Calculated properties

An O atom (bonded to 1 In, 1 Ga and 2 Zn; 2.68 Å from the defect) at an O vacancy holding one H (charge +1; as H on metal; the missing O was bonded to 1 In, 1 Ga and 2 Zn; nearest metals Zn at 1.7 Å, Zn at 1.9 Å, Ga at 2.2 Å, In at 2.5 Å and Zn at 3.1 Å) in low-density non-crystalline InGaZnO₄ (mass density 4.75 g/cm³) was studied in HSE06 on r²SCAN geometries (remark: such values missed their lab check; a learned potential made the glass), where its nuclear quadrupole coupling constant C_Q of ¹⁷O equals 2.68 MHz.